Q: What does r2SCAN+rVV10 give for monoclinic CsTiTeSe (Cc) (remark: doubtful)?
A: The me* is 1.81 m0.